We ran SevenNet-0 (machine-learned potential) on Hf3ZrN4 (space group P-6m2) and found that its B0 is 266 GPa.